crystal; case; method; remark; bond dissociation energy at 0 K [eV]
loss of CF3 from C2F5CN to give CF2CN in the gas phase; parent molecule: pentafluoropropionitrile; CCSD(T)//ωB97X-D3(BJ); not checked against measurements; 3.81
the gas-phase dissociation ZnMe(NCO) → ZnMe + NCO; -; B2GP-PLYP-D3(BJ)//ωB97X-D3(BJ); not checked against measurements; 4.71